Calculated properties

formula, space group, system, theory, result
Co₂IrPd₆Pt, "P4/mmm, No. 123", -, r2SCAN, largest site-resolved magnetic moment 2.28 Bohr magnetons; saturation magnetization 0.62 T; spin polarization ratio at the Fermi energy (absolute value) 58 %; energy of the lowest non-ferromagnetic order relative to the ferromagnetic state 15 meV per magnetic atom
Pr₁₀Ge₆O₂₇, "P1, No. 1", (-111) slab, r2SCAN, specific surface energy 1.24 J m⁻²
Ca₄Fe₁₄O₂₅, "C2, No. 5", -, r²SCAN+U, bulk modulus K 157 GPa
TiRuCl₇, "Pnn2, No. 34", -, r2SCAN, cell volume per atom 26.2 Å³/atom
Mo2SbAs3Te4, P3m1, -, r²SCAN+rVV10, formation energy per atom -0.15 eV atom⁻¹
Cr₃Ru₂Ge₂, "P4/mmm, No. 123", (001) slab, r2SCAN, specific surface energy 1.53 J m⁻²
orthorhombic beryllium silicon nitride, -, (010) slab, r2SCAN, specific surface energy 2.57 J m⁻²
LiMgMnIn₁₄As₁₆, "Fmm2, No. 42", -, r²SCAN+rVV10, bulk modulus K 58 GPa